Simulation summary

We ran r2SCAN meta-GGA on Ga<sub>3</sub>RuY<sub>2</sub> (space group No. 194) and found that its interband ε2 (3 eV) is 15 and its interband ε2 (5 eV) is 9.1. We ran r2SCAN meta-GGA on La3Rh8Bi (space group R3m) and found that its interband ε2 (0.5 eV) is 89, its interband ε2 (0.75 eV) is 74, its interband ε2 (1 eV) is 57, its interband ε2 (1.25 eV) is 50, its interband ε2 (1.5 eV) is 42 and its interband ε2 (2 eV) is 23. When AgCu<sub>3</sub>Sc<sub>2</sub> (space group No. 99) is calculated with r2SCAN meta-GGA, the interband ε2 (0.5 eV) is 26, the interband ε2 (0.75 eV) is 12, the interband ε2 (1 eV) is 14, the interband ε2 (1.25 eV) is 21, the interband ε2 (1.5 eV) is 15 and the interband ε2 (2 eV) is 16. When CsCl-type CaHg (space group No. 221) is calculated with r2SCAN meta-GGA, the interband ε2 (0.5 eV) is 42, the interband ε2 (0.75 eV) is 12, the interband ε2 (1 eV) is 8.1, the interband ε2 (1.25 eV) is 6.5, the interband ε2 (1.5 eV) is 6.6 and the interband ε2 (2 eV) is 5.4.